First-principles data

Task: estimate the r2SCAN on HSE06 geometries result for nitrogen incorporated on the oxygen sublattice next to the copper interstitial in sapphire (alumina) (charge +3, spin 3/2, about C1 symmetry, nucleus: Cu with 5 O at 1.91 to 1.98 Å, 1 N at 1.93 Å and 1 Al at 2.28 Å, part of the defect, 1.93 Å from the atom with the most spin) (remark: transition-metal guests' couplings missed their lab check; much of the isotropic part may be the PAW potential's error; the orbital term is left out, and may be large).
Answer: A_iso(⁶³Cu) -166 MHz

Q: What does PBEsol on HSE06 geometries give for Sc on Hf's site next to interstitial Cu in monoclinic HfO2 (space group P21/c) (charge -1, spin 1/2, about C1 symmetry, nucleus: Cu with 3 O at 1.94 to 2.27 Å, 1 Sc at 2.58 Å and 3 Hf at 2.58 to 2.75 Å, part of the defect and with the most spin) (remark: transition-metal guests' couplings missed their lab check; this charge is never the stable one)?
A: The A_iso(⁶³Cu) is 1868 MHz and the dipolar ⁶³Cu hyperfine coupling A_dip (A∥ = A_iso + 2A_dip) is 40.0 MHz.

Q: What does DD-PBE0 on HSE06 geometries give for copper incorporated on the hafnium sublattice in hafnium silicate (HfSiO4) (space group I41/amd, no. 141) (charge -1, spin 1, about C2v symmetry, nucleus: Cu with 6 O at 1.99 to 2.18 Å, part of the defect and with the most spin) (remark: transition-metal guests' couplings missed their lab check; much of the isotropic part may be the PAW potential's error; the orbital term is left out, and may be large)?
A: The A_iso(⁶³Cu) is -265 MHz.